ZrRuSi [P-62m], (0001) surface, ending in Ru3Si2 over Zr3Si
functional: r2SCAN
work function: 4.92 eV

LiInSe2 (lithium indium diselenide) [Pna2_1, no. 33], V_In
functional: r2SCAN+rVV10 with HSE06 band edges
remark: further charges may be stable
transition level above valence band (-2/-3): 2.33 eV
transition level below conduction band (-2/-3): 0.32 eV